| Formula | Space group | Method | Result |
|---|---|---|---|
| orthorhombic TlClO₄ (thallium(I) perchlorate) | Pnma, No. 62 | r2SCAN meta-GGA | rms displacement of Tl along the a axis at 298 K 0.184 Å; b-axis RMS displacement of Tl at 298 K 0.215 Å; root-mean-square displacement of thallium along the c axis at 298 K 0.198 Å; rms displacement of Cl along the a axis at 298 K 0.171 Å; b-axis RMS displacement of Cl at 298 K 0.184 Å; root-mean-square displacement of chlorine along the c axis at 298 K 0.170 Å |
| monoclinic Fe(H₂PO₄)₂·2H₂O | P2₁/c, No. 14 | r2SCAN+U+rVV10 | rms displacement of Fe along the a axis at 298 K 0.098 Å; b-axis RMS displacement of Fe at 298 K 0.087 Å; root-mean-square displacement of iron along the c axis at 298 K 0.091 Å; rms displacement of H along the a axis at 298 K 0.164 Å; b-axis RMS displacement of H at 298 K 0.165 Å; root-mean-square displacement of hydrogen along the c axis at 298 K 0.157 Å |
| monoclinic Pt₂La₅O₁₂ | C2/m, No. 12 | r2SCAN meta-GGA | rms displacement of La along the a axis at 298 K 0.068 Å; b-axis RMS displacement of La at 298 K 0.069 Å; root-mean-square displacement of lanthanum along the c axis at 298 K 0.072 Å; rms displacement of Pt along the a axis at 298 K 0.058 Å; b-axis RMS displacement of Pt at 298 K 0.053 Å; root-mean-square displacement of platinum along the c axis at 298 K 0.063 Å |
| Ba2Zn2SbAsF2 | P4mm | r2SCAN meta-GGA | root-mean-square displacement of barium along the c axis at 298 K 0.117 Å; 298 K rms displacement ⟨u_⊥c²⟩^(1/2) of barium atoms 0.098 Å; root-mean-square displacement of zinc along the c axis at 298 K 0.127 Å; 298 K rms displacement ⟨u_⊥c²⟩^(1/2) of zinc atoms 0.120 Å; root-mean-square displacement of antimony along the c axis at 298 K 0.104 Å; 298 K rms displacement ⟨u_⊥c²⟩^(1/2) of antimony atoms 0.105 Å |
| trigonal MnZnSrF₆ | P312, No. 149 | r2SCAN+U | root-mean-square displacement of fluorine along the c axis at 298 K 0.144 Å; 298 K rms displacement ⟨u_⊥c²⟩^(1/2) of fluorine atoms 0.132 Å |
| rhombohedral Ti₂MnZnO₆ | R3, No. 146 | r2SCAN+U | root-mean-square displacement of oxygen along the c axis at 298 K 0.081 Å; 298 K rms displacement ⟨u_⊥c²⟩^(1/2) of oxygen atoms 0.074 Å |
| rhombohedral Li₂BH₆N | R3̄, No. 148 | r2SCAN meta-GGA | root-mean-square displacement of lithium along the c axis at 298 K 0.181 Å; 298 K rms displacement ⟨u_⊥c²⟩^(1/2) of lithium atoms 0.158 Å; root-mean-square displacement of boron along the c axis at 298 K 0.167 Å; 298 K rms displacement ⟨u_⊥c²⟩^(1/2) of boron atoms 0.152 Å; root-mean-square displacement of nitrogen along the c axis at 298 K 0.166 Å; 298 K rms displacement ⟨u_⊥c²⟩^(1/2) of nitrogen atoms 0.148 Å |
| rhombohedral Ba₆SrZrB₆O₁₈ | R3̄, No. 148 | r2SCAN meta-GGA | root-mean-square displacement of boron along the c axis at 298 K 0.083 Å; 298 K rms displacement ⟨u_⊥c²⟩^(1/2) of boron atoms 0.087 Å; root-mean-square displacement of oxygen along the c axis at 298 K 0.098 Å; 298 K rms displacement ⟨u_⊥c²⟩^(1/2) of oxygen atoms 0.106 Å |